a Ga dangling bond (backed by three N) with added Cl near the interface of SiO2 on the polar faces of GaN (d = 0.7 Å into GaN, interface 1: Ga-polar GaN(0001)/SiO2) was studied in HISS (remark: one site in one model; a metastable level in HSE06; a lower structure may be missing; the passivant also bonds to other atoms; the same calculation in HSE06 missed its lab check), where its transition level above valence band of GaN (+1/0) equals 0.33 eV.

Within TASK, an O vacancy near the interface of Al2O3 on GaN(0001) (3.6 Å into the amorphous Al2O3 from interface 1, the Ga face, (0001), of GaN against Al2O3, at a site bonded to 3 Al) (remark: one site in one model; a metastable level in HSE06; a lower structure may be missing; the same calculation in HSE06 missed its lab check) is found to have a transition level above valence band of GaN (+2/+1) of 2.37 eV.